{"compound": "3C-carborundum", "system": "substitutional chlorine on the carbon site, 3C polytype, charge +2, spin 1/2, about Td symmetry, nucleus: C with 4 Si at 1.87 to 1.89 Å, 3.57 Å from the atom with the most spin, mean of 6 alike", "method": "r2SCAN on HSE06 geometries", "remark": "the cell is far too small for this state", "atomic spin population (Voronoi partitioning) [electrons]": 0.003}